Calculated properties

Calculations on Sc2Ni6Si (No. 12) with r2SCAN yield a CIELAB lightness L* of 81, an a* of 1, a b* value of 2 and a C*_ab of 2.
With r2SCAN, we obtain for Rh2HfGe (Cmcm) a CIELAB lightness L* of 72, an a* of 2, a b* value of -2 and a C*_ab of 2.